First-principles data

* Zn7HgS7Se (space group P3m1, trigonal): r²SCAN enthalpy of formation -0.85 eV atom⁻¹
* In2CS (space group I-42d, tetragonal): HSE06 cell volume per atom 20.6 Å^3/atom
* Pd6CrY (space group P4/mmm, tetragonal): r²SCAN (remark: not the ground state) cell volume per atom 16.0 Å^3/atom
* Zn2Ge2AsP2Sb (space group P1, triclinic): r²SCAN cell volume per atom 22.5 Å^3/atom